{"compound": "hydroxylated monoclinic ZrO2(-111), with 4.5 bridging OH per nm², carrying the product of Ru(C6H6)(chd) → Ru(C6H6)* + chd", "system": "reaction Ru(C6H6)* + H2 → RuH(C6H6·H)*, 1.33 nm² slab cell, gas phase at 10 Pa", "method": "transition-state theory on rev-vdW-DF2//r2SCAN+rVV10", "remark": "not checked against measurements; a lower path may exist; the path runs on past a lower product; with estimated vibrations", "log10 of the back-reaction rate constant in s⁻¹ at 250 °C": 10.8}
{"compound": "clean (0001) surface of ruthenium", "system": "reaction Ru(chd)(CO)3 → Ru(chd)(CO)3* (between the inhibitors; Ru(chd)(CO)3 = tricarbonyl(1,3-cyclohexadiene)ruthenium) at a full inhibitor layer of (dimethylamino)trimethylsilane (bound by SiMe3(NMe2) → SiC5H14N* + ½ H2; 1.9 per nm²), 1.57 nm² slab cell, gas phase at 10 Pa", "method": "transition-state theory on optB88-vdW//r2SCAN+rVV10", "remark": "not checked against measurements; from a constrained structure, not a true saddle; may include the layer's own decomposition; the inhibitors move aside, over an unknown barrier; the top may be a constrained point on the way into the layer; with estimated vibrations", "log10 of the site-normalised net rate (s⁻¹) at 150 °C, parallel reactions not considered": 4.2}
{"compound": "bare TiN(100) slab", "system": "reaction C7H5O2* → C7H5O* + O* at a full inhibitor layer of benzoic acid (bound by PhCOOH → C7H5O2* + ½ H2; 5.6 per nm²), 1.78 nm² supercell", "method": "r2SCAN+rVV10", "QTAIM charge of the reacting Ti atom at the transition state [e]": 1.96, "QTAIM charge of the reacting O atom at the transition state [e]": -0.92, "QTAIM charge of the reacting C atom at the transition state [e]": 0.66}
{"compound": "a-Al₂O₃ with a surface OH coverage of 7.2 per nm²", "system": "reaction O-H* + GaCl3 → O-GaCl2* + HCl, 1.11 nm² slab cell, gas phase at 10 Pa", "method": "transition-state theory on r2SCAN+rVV10", "remark": "not checked against measurements; one patch of a glass that a learned potential made; other bonds change too; the slab has a lower form", "Arrhenius activation energy for desorption of the gaseous product at 250 °C [eV]": 0.31, "log10 of the prefactor of desorption of the gaseous product in s⁻¹ at 250 °C": 15.0, "log10 of the desorption rate constant of the gaseous product in s⁻¹ at 250 °C": 12.0}
{"compound": "clean (110) surface of tungsten", "system": "tetrakis(dimethylamido)zirconium adsorbed on a full inhibitor layer of butanethiol (bound by BuSH → C4H9S* + ½ H2; 6.1 per nm²), less one molecule per cell,, 1.48 nm² slab cell, gas phase at 10 Pa", "method": "transition-state theory on rev-vdW-DF2//r2SCAN+rVV10", "remark": "not checked against measurements; the reference layer relaxed to a lower form; with estimated vibrations", "log10 of the equilibrium fractional coverage by the intact molecule at 250 °C, ignoring reactions": -10.3}
{"compound": "aminated monoclinic HfO2(001), with 3.8 bridging NH2 and 3.8 bridging OH per nm²", "system": "reaction [C4H9S]* + HfCl4 → Cl* + [C4H9S]HfCl3 at a full inhibitor layer of butanethiol (bound by BuSH + NH2* → C4H9S* + NH3; 3.8 per nm²), less one molecule per cell,, 1.06 nm² cell", "method": "optB88-vdW//r2SCAN+rVV10", "remark": "not checked against measurements; the slab has a lower form", "E(separated products) − E(separated reactants) [eV]": 0.69}
{"compound": "methylated amorphous SiO2 (a model of SiOCH), with 2.8 Si-CH3 and 1.4 OH per nm², carrying the product of O-H* + Ru(EtCp)(NC4H4) → O-Ru(EtCp)* + pyrrole", "system": "reaction Ru(EtCp)* + H2 → RuH* + EtCpH, 1.45 nm² slab cell, gas phase at 10 Pa", "method": "transition-state theory on rev-vdW-DF2//r2SCAN+rVV10", "remark": "not checked against measurements; from a constrained structure, not a true saddle; one patch of a glass that a learned potential made; the reference surface relaxed to a lower form; the slab may have a lower form; with estimated vibrations", "log10 of the probability of reaction per gas-surface collision at 250 °C": -30.2}
{"compound": "clean (110) surface of molybdenum", "system": "reaction MoO2Cl2 → MoOCl2* + O* at a full inhibitor layer of (dimethylamino)dimethyl(octyl)silane (bound by SiMe2(nOct)(NMe2) → SiC12H28N* + ½ H2; 2.6 per nm²), 1.54 nm² slab cell, gas phase at 10 Pa", "method": "transition-state theory on rev-vdW-DF2//r2SCAN+rVV10", "remark": "not checked against measurements; from a constrained structure, not a true saddle; the adsorbed precursor is ionized, so this holds only at about one per cell; the top may be a constrained point on the way into the layer; with estimated vibrations", "Arrhenius activation energy of the reaction from the adsorbed state at 400 °C [eV]": 0.84, "log10[k(400 °C)/s⁻¹] for the adsorbed precursor state reacting": 5.5}
{"compound": "β-Si₃N₄(0001) surface with OH and NH densities of 6.0 and 6.0 nm⁻², respectively", "system": "MoCl5 adsorbed on a full inhibitor layer of bis(dimethylamino)dimethylsilane (bound by SiMe2(NMe2)2 + H* → SiC4H12N* + C2H7N; 2.0 per nm²), 1.50 nm² supercell", "method": "r2SCAN+rVV10", "remark": "not checked against measurements; the slab has a lower form", "adsorption energy for molecular (undissociated) adsorption, negative if favourable [eV]": -0.66}
{"compound": "clean (0001) surface of cobalt", "system": "bis(cyclopentadienyl)cobalt adsorbed on a full inhibitor layer of butanethiol (bound by BuSH → C4H9S* + ½ H2; 6.1 per nm²), 1.47 nm² supercell", "method": "rev-vdW-DF2//r2SCAN+rVV10", "remark": "not checked against measurements; its electronic state is in doubt", "adsorption energy for molecular (undissociated) adsorption, negative if favourable [eV]": -0.31}
{"compound": "wurtzite CoO(0001) with 5.7 bridging OH per nm² (a model of cobalt's native oxide)", "system": "reaction Ru(cymene)(chd) → Ru(cymene)* + chd (Ru(cymene)(chd) = (1,3-cyclohexadiene)(p-cymene)ruthenium), 1.40 nm² cell, gas at 10 Pa", "method": "transition-state theory on HSE06-D3(BJ)//r2SCAN+rVV10", "remark": "r2SCAN+rVV10 missed its lab check on sticking probabilities; a higher saddle may lie on the way; a lower path may exist; the saddle covers only part of the step; with estimated vibrations", "log10[k(250 °C)/s⁻¹] for the adsorbed precursor state reacting": -7.4}
{"compound": "CoSi₂(111) terminating in a Si-Co-Si sandwich layer, without adsorbates", "system": "reaction [C5H14NSi]* + Ru(tmm)(CO)3 → [C5H14NSi]Ru(tmm)(CO)2* + CO (Ru(tmm)(CO)3 = tricarbonyl(trimethylenemethane)ruthenium) at a full inhibitor layer of (dimethylamino)trimethylsilane (bound by SiMe3(NMe2) → SiC5H14N* + H*; 2.7 per nm²), less one molecule per cell,, 1.10 nm² supercell", "method": "optB88-vdW//r2SCAN+rVV10", "remark": "not checked against measurements; from a constrained structure, not a true saddle", "apparent activation energy relative to the separated reactants [eV]": 1.93, "activation energy from the adsorbed state [eV]": 2.90}
{"compound": "bare Cu(111)", "system": "reaction C4H7O2* + H2O → nPrCOOH + OH* at a full inhibitor layer of butanoic acid (bound by nPrCOOH → C4H7O2* + ½ H2; 6.1 per nm²), 1.48 nm² cell, gas at 10 Pa", "method": "transition-state theory on rev-vdW-DF2//r2SCAN+rVV10", "remark": "r2SCAN+rVV10 missed its lab check on layers' densities and losses; a higher saddle may lie on the way; a lower path may exist; may be too slow, as its settled product isn't used", "log10 of the back-reaction rate constant in s⁻¹ at 250 °C": 7.4, "log10 of the probability of reaction per gas-surface collision at 250 °C": -8.3}
{"compound": "amorphous RuO₂ film on Ru(0001) bearing 3.8 OH/nm² (model of the native oxide on Ru)", "system": "reaction O-[C3H9Si]* + Ru(EtCp)2 → O-Ru(EtCp)* + [C3H9Si]EtCp (Ru(EtCp)2 = bis(ethylcyclopentadienyl)ruthenium) at a full inhibitor layer of (dimethylamino)trimethylsilane (bound by SiMe3(NMe2) + H* → SiC3H9* + C2H7N; 2.5 per nm²), 1.57 nm² slab cell, gas phase at 10 Pa", "method": "transition-state theory on r2SCAN+rVV10", "remark": "not checked against measurements; from a constrained structure, not a true saddle; one patch of a glass that a learned potential made; with estimated vibrations", "log10(A / s⁻¹) for the reaction from the adsorbed state at 250 °C": 13.5, "log10[k(250 °C)/s⁻¹] for the adsorbed precursor state reacting": -28.1}
{"compound": "ZnO(0001) (wurtzite, hydroxylated, bridging OH 5.6/nm²)", "system": "reaction C4H9S* → C4H8 + SH* at a full inhibitor layer of butanethiol (bound by BuSH + OH* → C4H9S* + H2O; 5.5 per nm²), 1.44 nm² supercell", "method": "r2SCAN+rVV10", "remark": "the polar slab has an unscreened field", "interatomic distance across the newly formed H–S bond in the relaxed product [angstrom]": 1.35}
{"compound": "amorphous MoO3 with 4.1 OH per nm² (a model of molybdenum's native oxide)", "system": "reaction C4H12NOSi* + H* → C4H13NOSi at a full inhibitor layer of bis(dimethylamino)dimethylsilane (bound by SiMe2(NMe2)2 + H* → SiC4H12N* + C2H7N; 2.0 per nm²), 1.46 nm² cell", "method": "optB88-vdW//r2SCAN+rVV10", "remark": "r2SCAN+rVV10 missed its lab check on layers' densities and losses; one patch of a glass that a learned potential made", "activation barrier [eV]": 1.60, "reaction energy to the separated products [eV]": 2.20}